Calculated properties

compound	space group	system	method	remark	top zone-centre optical mode [cm-1]	experiment
D03-ordered Fe₃Al	-	+3.6% biaxial strain in the (111) plane, other dimensions held	MEAM (force field)	without LO-TO splitting	334	-
monoclinic CdMgSSe	#8	-	PET-OMat-S (machine-learned potential)	without LO-TO splitting	309	-
CaCu4P2	R-3m	-	PET-OMAD-S (machine-learned potential)	without LO-TO splitting	297	-
tetragonal Ba₃Ti₂O₇	#139	-	r²SCAN+D3(BJ)-ATM	without LO-TO splitting	614	-
tetragonal NbW₄	#87	-	GGA-PBEsol	without LO-TO splitting	259	-
15R-SiC	R3m	+0.8% biaxial strain in the (11-20) plane	Tersoff (force field)	without LO-TO splitting	985	unstrained SiC (15R, R3m): highest zone-centre phonon 965 cm⁻¹ (Raman)
BaSr3Zn4In4	Pm	-	r²SCAN	without LO-TO splitting	154	-
tetragonal MnBeZn₂O₄	#121	on the lattice of MgBeZn2O4	HSE	without LO-TO splitting	689	-
cubic MgTiPdIn	#216	-	GGA-PBEsol	without LO-TO splitting	262	-
orthorhombic BaCa₂O₃	#71	-	rigid-ion Morse (force field)	without LO-TO splitting	493	-
rhombohedral InGa₃Al₄Sb₈	#160	-	GGA-PBEsol	without LO-TO splitting	323	-
tetragonal RhSn₂	#140	+3% biaxial strain in the (110) plane, other dimensions held	HSE	without LO-TO splitting	200	-